DFT results

Task: estimate the DFT-PBEsol result for ScAg2 (space group I4/mmm) (remark: without LO-TO splitting).
Answer: ω_max(Γ) 220 1/cm

Q: What does DFT-PBE give for hexagonal scandium thallium sulfide ScTlS2 (space group P6_3/mmc, No. 194) (+2.4% biaxial strain in (10-10), no Poisson relaxation) (remark: without LO-TO splitting)?
A: The ω_max(Γ) is 338 1/cm.